Simulation summary

Formula, Symmetry, System, Method, Remark, Substitutional energy [eV]
HfTiSSe3, -, "Ti-site Ga (Ga_{Ti}) in a sheet, site fraction 1/6", hybrid DFT (HSE06), -, 3.32
tetragonal SrIn6Ga2, P4/mmm, "Ga-site Zn (Zn_{Ga}), site fraction 1/8", vdW-DF2, doubtful: it includes the strain energy of another functional's geometry, 0.03
triclinic AgIn6Au5Sn3, P1, "In-site Ga (Ga_{In}) (site 1 of 6), site fraction 1/12", DFT (r2SCAN), doubtful: it includes the strain energy of another functional's geometry, 0.28
orthorhombic Hf5Co2Pt, Fmmm, "Co-site Ir (Ir_{Co}), site fraction 1/8", DFT (PBEsol), -, -0.87
hexagonal Pt3In2, P63/mmc, "Pt-site Rh (Rh_{Pt}), site fraction 1/24", hybrid DFT (HSE06), doubtful, 0.51
trigonal Hf6C, P-31m, "C-site B (B_{C}), site fraction 1/4", DFT (r2SCAN), -, 1.55
rhombohedral Al6C3N2, R-3m, "Al-site Ti (Ti_{Al}) (next to 1 N), site fraction 1/24", DFT (PBEsol), doubtful, 0.02
CuCd6InO8, P-42m, "Na substituting for Cd (site 3 of 3), 1 in 12", r²SCAN+D4, -, -0.55
orthorhombic Ag2TeSe4, Pbam, "Se-site Sb (Sb_{Se}) (2-fold site), site fraction 1/16", SevenNet-0 (machine-learned potential), doubtful: it relaxed to a cell whose proportions differ from the given one's by over 8%, -0.19
high-pressure clinoenstatite (magnesium metasilicate), C2/c, "Si-site B (B_{Si}), site fraction 1/8", SevenNet-l3i5 (machine-learned potential), -, 3.64
B2 nickel monoaluminide, -, "Ni-site Ru (Ru_{Ni}), site fraction 1/16", hybrid DFT (HSE06), doubtful: it includes the strain energy of another functional's geometry, -0.37
orthorhombic Rb2CdFCl3, Immm, "Rb-site Na (Na_{Rb}), site fraction 1/10", optB88-vdW, doubtful: it includes the strain energy of another functional's geometry, 0.85